Simulation summary

* clean Al(111), band of the symmetric Mo-C stretch of C bonded to Mo and O (one mode per cell) at the reacting site after the step Mo(CO)6 → Mo(CO)5* + CO*, cell area 1.1 nm²: PBEsol (remark: the product may have lower forms) average bond length for the stretching mode 2.000 angstrom
* hydroxylated (101) face of α-cristobalite SiO2 with 4.9 OH nm⁻² present as single silanols, band of the C-C stretch of CH bonded to two C and Ru (mixed with the bend of CH bonded to two C and Ru; the higher in wavenumber of 2 such; 2 modes per cell) at the reacting site before the step O-Ru(C5H5)(CO)2* + H2O → O-Ru(OH)(CO)2* + CpH (earlier: RuCpEt(CO)2 binds at O-H and loses Et as C2H6), cell area 1.6 nm²: PBEsol average bond length for the stretching mode 1.431 angstrom
* OH-covered monoclinic HfO2(-111) (2.3 terminal OH nm⁻², 2.3 bridging OH nm⁻²), band of the Mo-O stretch of O bonded to Hf and Mo (one mode per cell) at the reacting site after the step O-MoF5* + H2O → O-MoF4(OH)* + HF (earlier: MoF6 binds at O-H and loses F as HF), cell area 1.3 nm²: r2SCAN+rVV10 (remark: other bonds also changed, which the equation doesn't show; the product may have lower forms) average bond length for the stretching mode 1.719 angstrom, Cartesian harmonic force constant k coupling the two atoms along their bond 38.7 eV/Å²
* amorphous InGaZnO4 with a surface OH density of 6.9 nm⁻², band of the Ga-O stretch of OH bonded to Ga (the higher in wavenumber of 2 such; one mode per cell) at the reacting site before the step O-HfCl3* + H2O → O-HfCl2(OH)* + HCl (earlier: HfCl4 binds at O-H and loses Cl as HCl), cell area 1.2 nm²: PBEsol (remark: one small patch, and a learned potential made the glass; other bonds also changed, which the equation doesn't show) average bond length for the stretching mode 1.786 angstrom